Formula & Space group & Case & measured & Method & Remark & Average electron effective mass [m_0] \\
\hline
trigonal In2SeS & #164 & - & - & LAK & - & 0.16 \\
monoclinic MoW3S6Se2 & #8 & uniaxial [001] strain of -1.6% & - & GFN1-xTB (tight binding) & doubtful & 0.90 \\
InGa3S4 & P3m1 & - & - & rev-vdW-DF2 & - & 0.17 \\
trigonal titanium dioxide & #152 & +1% strain along [0001], no Poisson relaxation & unstrained TiO2 (anatase, I41/amd): electron mass 1 m_e (single crystal) & WC & - & 1.14 \\
tetragonal InAlSb2 & #115 & - & - & revPBE & - & 0.04 \\
monoclinic Cd3HgZn2Se6 & #8 & in the unit cell of Cd3HgZn2S6 & - & GGA-PBE & - & 0.07 \\
tetragonal SnSi2Ge3 & #119 & - & - & DFT-LDA & doubtful: the gap is so narrow that the bands may be inverted & 0.16 \\
baddeleyite-type TaNO & - & +1.5% strain along [100], no Poisson relaxation & - & GGA-PBE & - & 0.92 \\